Computed values

With GGA-PBEsol, we obtain for K2NiF2Br2 (C2/m) a V/N of 21.6 Å3/atom. With HSEsol, we obtain for ordered Hg0.2Cd0.8Se (I-4) a theoretical E_g (direct) of 0.996 eV.